Computed values

Compound  Symmetry  System  Functional  Remark  Result
MgZn3S2Se2  P3m1  (11-20) surface, 9.8 Å film  HSE06@PBE  -  valence band maximum below the vacuum level 6.53 eV
CdAl4  R-3m  -  SevenNet-0 (machine-learned potential)  -  bulk elastic modulus 62 GPa
cubic rubidium hexaiodostannate  -  -  DFT (PBEsol)  doubtful  C44 7.77 GPa
Ga3AlP2As2  No. 160  neutral interstitial P, 32-atom cell, from the pure elements  MS2  doubtful: it includes the strain energy of another functional's geometry  defect formation energy 3.21 eV